When AlGaPSb [#156] is calculated with LDA, the bulk modulus K is 66 GPa.
When Ni₃IrCa₂P₄ [#115] is calculated with PET-OMat-S (machine-learned potential), the bulk modulus K is 128 GPa.
When Nb₂LiNaS₄ [#164] is calculated with PBEsol, the bulk modulus K is 87 GPa.
When GaCdAg₆ [#123] is calculated with PET-OMat-S (machine-learned potential), the bulk modulus K is 78 GPa.
We ran PET-MAD-S 1.6+D3(BJ) (machine-learned potential) on CAtN [#160] and found that its bulk modulus K is 22 GPa.
We ran r2SCAN on elpasolite Cs2KInF6 [Fm-3m] and found that its bulk modulus K is 38 GPa.
When Al₃Fe₄ [#139] is calculated with EAM (force field) (remark: doubtful: it relaxed to a cell whose proportions differ from the given one's by over 8%), the bulk modulus K is 101 GPa.
We ran PBEsol on Cu₂USi₂ [#139] and found that its bulk modulus K is 145 GPa.
We ran PET-OMat-S (machine-learned potential) on InCu₃Ag [#2] and found that its bulk modulus K is 93 GPa.
We ran r2SCAN+rVV10 on Ga₂Ni₂Se₅ [#164] and found that its bulk modulus K is 47 GPa.
We ran r2SCAN on YCuTe2 [C2/m] and found that its bulk modulus K is 44 GPa.
We ran SevenNet-l3i5 (machine-learned potential) on Cd₄FeHf [#216] (remark: not the ground state) and found that its bulk modulus K is 60 GPa.
When PbAg₄GeSe₂Te₄ [#8] is calculated with PET-MAD-S 1.6 (machine-learned potential), the bulk modulus K is 36 GPa.
When Ir₂NiSi₂ [#164] is calculated with PBEsol, the bulk modulus K is 232 GPa.
When Ag₅Ti₂ [#139] is calculated with PET-OMat-S (machine-learned potential), the bulk modulus K is 91 GPa.
When HfMnIr2 [Fm-3m] is calculated with PBEsol, the bulk modulus K is 225 GPa.
When Cu₅Pt [#65] (at 5 GPa) is calculated with SevenNet-l3i5 (machine-learned potential), the bulk modulus K is 207 GPa.
We ran PBEsol on NiVBaP₂ [#119] and found that its bulk modulus K is 82 GPa.
We ran HSE06 on Sn₄CuAuNi₂ [#164] and found that its bulk modulus K is 104 GPa.
When La₃SiN [#63] is calculated with MACE-MPA-0 (machine-learned potential) (remark: doubtful: it relaxed to a cell whose proportions differ from the given one's by over 8%), the bulk modulus K is 56 GPa.
When NbAg7 [Fm-3m] is calculated with r2SCAN (remark: doubtful: the cells may be in different spin or electronic states, so their differences needn't come from the stated change), the bulk modulus K is 111 GPa.
We ran PBEsol on In₂PdPt₃ [#123] (remark: doubtful: the cell is unstable against strain in DFT) and found that its bulk modulus K is 188 GPa.
When silver aluminium telluride [#38] is calculated with MACE-MPA-0 (machine-learned potential), the bulk modulus K is 33 GPa.
We ran rVV10 on Ge₈H₂₆Al₂N₄ [#2] and found that its bulk modulus K is 9 GPa.